DFT results

[unimolecular rate theory on r²SCAN-D4//PBE0-D3(BJ)] gaseous Al(C2H5)2(CH3), 10 Pa in 100 Pa of N2 (remark: the same calculation in ωB97M-V missed its lab check on main-group rates): log10 of the total first-order rate constant for one-step unimolecular decomposition, in s⁻¹, at 100 °C = -3.3, log10 of the total first-order rate constant for one-step unimolecular decomposition, in s⁻¹, at 200 °C = 0.1, log10 of the total first-order rate constant for one-step unimolecular decomposition, in s⁻¹, at 300 °C = 2.3, log10 of the total first-order rate constant for one-step unimolecular decomposition, in s⁻¹, at 400 °C = 3.9, decomposition temperature at a total one-step unimolecular rate of 0.01 s⁻¹ = 135 °C